Simulation summary

With HSE06 + SOC, we obtain for tetragonal La₂HfN₂Se₂ in I4/mmm a undoped carriers of each sign (900 K) of 2.8e+15 per cm³.
With r²SCAN+U, we obtain for trigonal Ba₃Nb₂VO₉ in P3̄m1 (at 300 kelvin) a median free path (heat carriers) of 62 nm, a median speed (heat carriers) of 3.1 km/s and a median lifetime (heat carriers) of 19 ps.
Calculations on n-type conduction in hexagonal BaPt in P6₃/mmc with HSE06 + SOC yield a Seebeck coefficient at 600 K (doping 1e+18 per cm³) of -23 μV/K, a Seebeck coefficient at 600 K (doping 1e+19 per cm³) of -23 μV/K, a Seebeck coefficient at 600 K (doping 1e+20 per cm³) of -27 μV/K and a Seebeck coefficient at 600 K (doping 1e+21 per cm³) of -46 μV/K.
Calculations on rhombohedral YMn₃(BO₃)₄ in R3 with r²SCAN+U and HSE06 (remark: signs depend on the cell's orientation) yield a piezoelectric stress coefficient (e11) of 0.53 C/m², a piezoelectric stress coefficient (e14) of 0.00 C/m², a piezoelectric stress coefficient (e15) of -0.11 C/m², a piezoelectric stress coefficient (e22) of 0.13 C/m², a piezoelectric stress coefficient (e31) of 0.23 C/m² and a piezoelectric stress coefficient (e33) of 0.21 C/m².
Calculations on CsErZnSe3 in Cmcm with r²SCAN+rVV10 yield a percent change of axes for 1 percent of volume (a) of 0.23, a percent change of axes for 1 percent of volume (b) of 0.56 and a percent change of axes for 1 percent of volume (c) of 0.21.
Calculations on holes in hexagonal BaTaS₃ in P6₃/mmc with r²SCAN + SOC (remark: The undoped crystal's own electrons and holes change the coefficient by 10 μV/K or more up to 10²¹ per cm³ at 300 K, up to 10²¹ at 600 K and up to 10²¹ at 900 K, and the second set's often at heavier doping and lower temperature too. Those values, of which some even have their sign reversed, hang on the overlap, and on giving electrons and holes the same relaxation time. r2SCAN can close a real gap) yield a Seebeck coefficient at 600 K (doping 1e+18 per cm³) of 3 μV/K, a Seebeck coefficient at 600 K (doping 1e+19 per cm³) of 3 μV/K, a Seebeck coefficient at 600 K (doping 1e+20 per cm³) of 2 μV/K and a Seebeck coefficient at 600 K (doping 1e+21 per cm³) of -5 μV/K.
Calculations on cubic Cu₂HfIn in Fm3̄m with DFT-r2SCAN yield a plasma energy of 5.6 eV, a root mean square Fermi speed of 0.80 ×10⁶ m/s, a coupling weighted logarithmic mean phonon energy of 12 meV, a coupling weighted root mean square phonon energy of 14 meV, a lambda times mean square phonon energy of 56 meV² and a phonon energy below which half of lambda lies of 11 meV.
Calculations on tetragonal CdGeN₂ in I4̄2d with r²SCAN + SOC (remark: The undoped crystal's own electrons and holes change the coefficient by 10 μV/K or more up to 10¹⁸ per cm³ at 900 K, and the second set's often at heavier doping and lower temperature too. Those values hang on the gap, and on giving electrons and holes the same relaxation time. r2SCAN usually makes a gap too narrow. HSE06 gives these bands a gap of 2.03 eV) yield a undoped conductivity over relaxation time (a, 900 K) of 0.0068 ×10¹⁸ per Ω m s and a undoped conductivity over relaxation time (c, 900 K) of 0.0074 ×10¹⁸ per Ω m s.